Calculated properties

clean Si(111)-2×2 with adatoms, reaction Ga(CH3)3(g) → Ga(CH3)2* + CH3* (dissociative adsorption; Ga(CH3)2 goes to the Si rest atom and CH3 to the Si adatom) at an adatom and the nearest rest atom (bare Si and bare Si), cell area 1.54 nm² by transition-state theory on r²SCAN+rVV10 (remark: this method missed its lab check on barriers) => log10 of the first-order rate constant in s⁻¹ for barrier crossing from the adsorbed state at 400 °C 11.5, log10 of the first-order rate constant in s⁻¹ for barrier crossing from the adsorbed state at 600 °C 11.8, log10 of the first-order rate constant in s⁻¹ for barrier crossing from the adsorbed state at 800 °C 12.0, log10 of the first-order rate constant in s⁻¹ for barrier crossing from the adsorbed state at 1000 °C 12.1
Si(001)-2x1:Cl, reaction GeCl2(g) + Cl* → GeCl3* (insertion in a surface bond) at a surface Ge atom next to Ge, 2.36 nm² supercell by transition-state theory on rev-vdW-DF2//r²SCAN+rVV10 (remark: not checked against measurements) => log₁₀ of the first-order rate constant for reaction from the adsorbed state, in s⁻¹, at 800 °C 8.8
α-cristobalite SiO₂(101) with 4.9 Q3 silanols (single Si-OH) per nm², reaction O-SiMe3* + SiCl4 → O-SiCl3* + SiMe3Cl (inhibitor's displacement; following O-H* + SiMe3(NMe2) → O-SiMe3* + HNMe2; the grafted Si is bonded to one O of the surface), 1.63 nm² supercell by transition-state theory on ωB97M-V//r²SCAN+rVV10 with a CCSD(T) cluster correction (remark: not checked against measurements) => log₁₀ of the first-order rate constant for reaction from the adsorbed state, in s⁻¹, at 300 °C -15.8, log₁₀ of the first-order rate constant for reaction from the adsorbed state, in s⁻¹, at 400 °C -12.0